First-principles data

With r²SCAN+rVV10, we obtain for monoclinic Ba6IrP2Br3 in C2/m (remark: without LO-TO splitting) a highest optical phonon frequency at Γ of 222 cm-1.
Calculations on monoclinic MgGeF4 in C2 (at T = 300 K) with r²SCAN+rVV10 yield a frequency at which the normalised accumulated lattice thermal conductivity for 100 nm crystallites reaches 50% of 45 cm-1 and a frequency at which the normalised accumulated lattice thermal conductivity for 100 nm crystallites reaches 90% of 221 cm-1.
Calculations on orthorhombic Sr5(BO3)3Cl in C222_1 with DFT-r2SCAN yield a stiffness coefficient c44 of 28.0 GPa, a stiffness coefficient c55 of 17.6 GPa and a stiffness coefficient c66 of 31.2 GPa.
With DFT-r2SCAN, we obtain for cubic yttrium fluoride (YF3) in Pm-3m a largest ω_LO among the polar modes of 568 cm-1.